Calculated properties

Task: estimate the vdW-DF-cx result for a (11-20)-oriented surface of NiPt (space group P-6m2) (8.2-Å-thick slab).
Answer: work function Φ 5.00 eV

Task: estimate the DFT (PBE) result for Al2NP (space group P3m1) (at a (0001) biaxial strain of -2%, indices referred to the ordered structure's axes).
Answer: calculated gap between the highest occupied and lowest unoccupied levels 0.000 eV

Q: What does PET-OMat-S+D3(BJ) (machine-learned potential) give for HfVO4 (space group P2_1) (remark: without LO-TO splitting)?
A: The highest Γ-point phonon frequency is 749 cm⁻¹.

Q: What does DFT (LDA) give for a (11-20)-oriented surface of CdZnSeTe (space group R3m) (10.5-Å-thick slab)?
A: The mean distance to the closest neighbouring atom is 2.503 Å, the geometric slab thickness excluding atomic radii is 9.377 Å and the closest atom–atom distance is 2.393 Å.

Task: estimate the DFT (PBEsol) result for a neutral Al vacancy in La2FeAlO6 (space group R-3) (40-atom cell) (remark: not the ground state).
Answer: total spin moment m_s of the cell 17 Bohr magnetons and maximum local spin moment 4.149 Bohr magnetons

Task: estimate the HSE06@PBE result for Mg2ZnO3 (space group P2_1/m).
Answer: calculated lowest direct band-gap energy E_dir 5.343 eV

Q: What does DFT (LDA) give for a (110)-oriented surface of CaCl2 (space group Fm-3m) (9.4-Å-thick slab)?
A: The IP is 6.44 eV.

Task: estimate the DFT (LDA) result for a (010)-oriented surface of Si4CGe3 (space group Cm) (9.2-Å-thick slab).
Answer: surface formation energy 1.06 J/m²

Q: What does DFT (PBEsol) give for a (11-20)-oriented surface of HfTa (space group R-3m) (10.6-Å-thick slab)?
A: The work function Φ is 3.54 eV.

Q: What does MACE-MPA-0+D3(BJ) (machine-learned potential) give for In2AlGaO6 (space group Cm)?
A: The atomic volume is 12.3 Å³/atom.

Q: What does SevenNet-l3i5 (machine-learned potential) give for Mg2Cd3SeTe4 (space group Cm)?
A: The Hill shear modulus is 12.37 GPa, the modulus of elasticity (Hill average) is 33.21 GPa, the Poisson's ratio (Hill) is 0.342, the speed of sound (longitudinal, polycrystalline) is 3.293 km/s, the transverse sound velocity v_t of the polycrystalline aggregate is 1.615 km/s and the Debye temperature derived from elastic moduli is 166.5 K.

Task: estimate the DFT (r2SCAN) result for the (010) surface of Zr3WRu2Si3 (space group Amm2) (11.9 Å film).
Answer: density of states within about 0.2 eV of the Fermi energy 0.586 states/eV per atom

Q: What does r2SCAN+rVV10 give for a freestanding sheet of SnCuO2 (space group Cm) (1-layer)?
A: The total DOS at the Fermi energy is 0.266 states/eV per atom.

Q: What does PET-MAD-S 1.6 (machine-learned potential) give for TiVSi4 (space group F222)?
A: The atomic volume is 13.1 Å³/atom.

Task: estimate the DFT (PBE) result for phosphorus replacing silicon (site 7 of 7) in GeSi7C8 (space group P3m1) (doped with 14.3% phosphorus).
Answer: calculated gap between the highest occupied and lowest unoccupied levels 0.000 eV

Task: estimate the rev-vdW-DF2 result for niobium replacing tungsten in WMoSeTe3 (space group P3m1) (site fraction 1/4).
Answer: lattice parameter a 3.491 Å, c lattice constant 13.81 Å, mean dopant-site bond length (CN = 6) 2.782 Å and change in average atomic volume 0.713 %